Computed values

| formula | system | method | remark | result |
|---|---|---|---|---|
| stack of HfO2 (monoclinic, (010) orientation) between TiN(001) electrodes with its oxygen content raised by 7.5 atoms/nm² | Hf atom (bonded to 7 O at 2.01 to 2.23 Å; 3.4 Å from the defect's centre; 3.7 Å into the monoclinic HfO2(010) from the electrode's outer plane) at La on Hf's site (3.0 Å into the monoclinic HfO2(010) from the electrode's outer plane) in a stack | LAK ΔSCF on r²SCAN geometries | atoms' shifts narrowly missed their lab check; one small model of the interface; includes a wider rearrangement of the stack; the oxide's binding energies are probably too high | Hf 4f BE shift vs. HfF4(g) (solid from EF, gas from E_vac) -9.38 eV |
| Ti3AlC(001)/m-HfO2(001)/Ti3AlC(001) stack | Hf atom (bonded to 5 O at 2.02 to 2.33 Å and 1 Al at 2.99 Å; 2.6 Å into the monoclinic HfO2(001) from the electrode's outer plane) in a stack | LAK ΔSCF on r²SCAN geometries | atoms' shifts narrowly missed their lab check; one small model of the interface; the stack's own moments are left out; a final state screened by an electron from the metal, up to 1 eV under the poorly screened one; the oxide's binding energies are probably too high | Hf 4f BE shift vs. HfF4(g) (solid from EF, gas from E_vac) -8.69 eV |
| metal-insulator-metal stack (monoclinic HfO2(010), Mo(110) electrodes, O excess of 5.6 atoms/nm²) | mean line of the regular Hf atoms 3 to 5.5 Å from the metal in the monoclinic HfO2(010) in a stack | PBEsol ΔSCF on r²SCAN geometries | one small model of the interface; the oxide's binding energies are probably too high | Hf 4f BE shift vs. HfF4(g) (solid from EF, gas from E_vac) -8.39 eV |
| monoclinic HfO2(010) between Pt(111) electrodes | Hf atom (bonded to 7 O at 2.00 to 2.27 Å; 5.2 Å into the monoclinic HfO2(010) from the electrode's outer plane) in a stack | LAK ΔSCF on r²SCAN geometries | atoms' shifts narrowly missed their lab check; one small model of the interface; the oxide's binding energies are probably too high | Hf 4f BE shift vs. HfF4(g) (solid from EF, gas from E_vac) -8.73 eV |
| o-Hf0.5Zr0.5O2 layer with TiN(111) contacts on both sides and a surplus of 5.6 O atoms per nm² | Hf atom (bonded to 5 O at 2.09 to 2.20 Å and 1 B at 2.36 Å; bonded to the added B; 2.7 Å into the orthorhombic Hf0.5Zr0.5O2 from the electrode's outer plane that the polarization points towards) at interstitial B (1.6 Å into the orthorhombic Hf0.5Zr0.5O2 from the electrode's outer plane that the polarization points towards) in a stack | PBEsol ΔSCF on r²SCAN geometries | atoms' shifts narrowly missed their lab check; one small model of the interface; the oxide has a head-to-head domain wall; includes a wider rearrangement of the stack; atoms move off their sites; a final state screened by an electron from the metal, up to 1 eV under the poorly screened one; the oxide's binding energies are probably too high | Hf 4f BE shift vs. HfF4(g) (solid from EF, gas from E_vac) -9.10 eV |
| monoclinic HfO2(010) between W(110) electrodes | Hf atom (bonded to 5 O at 2.03 to 2.49 Å and 1 W at 3.23 Å; 2.7 Å into the monoclinic HfO2(010) from the electrode's outer plane) in a stack | PBEsol ΔSCF on r²SCAN geometries | atoms' shifts narrowly missed their lab check; one small model of the interface; a final state screened by an electron from the metal, up to 1 eV under the poorly screened one; the oxide's binding energies are probably too high | Hf 4f BE shift vs. HfF4(g) (solid from EF, gas from E_vac) -9.09 eV |
| Ru(0001)/amorphous HfO2/Ru(0001) stack | Hf atom (bonded to 5 O at 2.02 to 2.11 Å and 1 Ru at 2.82 Å; 2.7 Å into the amorphous HfO2 from the electrode's outer plane) in a stack | PBEsol ΔSCF on r²SCAN geometries | atoms' shifts narrowly missed their lab check; one small model of the interface; the stack has a lower, rebuilt form; the oxide's binding energies are probably too high | Hf 4f BE shift vs. HfF4(g) (solid from EF, gas from E_vac) -9.35 eV |
| Si(001)–HfO2 interface | mean line of the regular Hf atoms inside the amorphous HfO2 in a stack | HSE06 ΔSCF | one small model of the interface | difference of the Hf 4f binding energy from that of gaseous HfF4 (the solid's counted from the valence band maximum of Si, and the gas's from the vacuum level) -9.03 eV |
| amorphous HfO2 film with TaN(001) top and bottom electrodes and 4.8 × 10¹⁴ cm⁻² of extra oxygen | Hf atom (bonded to 6 O at 2.06 to 2.33 Å and 1 N at 2.23 Å; 2.4 Å into the amorphous HfO2 from the electrode's outer plane) in a stack | r²SCAN ΔSCF | atoms' shifts narrowly missed their lab check; one small model of the interface; the stack has a lower, rebuilt form; the oxide's binding energies are probably too high | Hf 4f BE shift vs. HfF4(g) (solid from EF, gas from E_vac) -8.59 eV |
| junction of amorphous HfO2 and amorphous SiO2 between TiN(001) slabs with its oxygen content raised by 1.7 atoms per square nanometer | Hf atom (bonded to 5 O at 2.00 to 2.28 Å and 1 N at 2.12 Å; bonded to the added N; 2.9 Å into the amorphous HfO2 from the electrode's outer plane) at interstitial N (2.1 Å into the amorphous HfO2 from the electrode's outer plane) in a stack | LAK ΔSCF on r²SCAN geometries | atoms' shifts narrowly missed their lab check; one small model of the interface; includes a wider rearrangement of the stack; the oxide's binding energies are probably too high | Hf 4f BE shift vs. HfF4(g) (solid from EF, gas from E_vac) -8.43 eV |
| TaC(001)/m-HfO2(001)/TaC(001) stack | Hf atom (bonded to 4 O at 1.88 to 2.28 Å and 1 Ta at 3.08 Å; 3.0 Å into the monoclinic HfO2(001) from the electrode's outer plane) in a stack | PBEsol ΔSCF on r²SCAN geometries | atoms' shifts narrowly missed their lab check; one small model of the interface; a final state screened by an electron from the metal, up to 1 eV under the poorly screened one; the oxide's binding energies are probably too high | Hf 4f BE shift vs. HfF4(g) (solid from EF, gas from E_vac) -9.04 eV |
| Si(001)–HfSiO4 interface | mean line of the regular Hf atoms inside the amorphous HfSiO4 in a stack | HSE06 ΔSCF | one small model of the interface | difference of the Hf 4f binding energy from that of gaseous HfF4 (the solid's counted from the valence band maximum of Si, and the gas's from the vacuum level) -8.24 eV |
| orthorhombic Hf0.5Zr0.5O2(100)/amorphous Al2O3 stack | mean line of the regular Hf atoms inside the orthorhombic Hf0.5Zr0.5O2 in a stack | PBEsol ΔSCF on HSE06 geometries | one small model of the interface; the alloy is an ordered stand-in | difference of the Hf 4f binding energy from that of gaseous HfF4 (the solid's counted from the valence band maximum of orthorhombic Hf0.5Zr0.5O2, and the gas's from the vacuum level) -10.56 eV |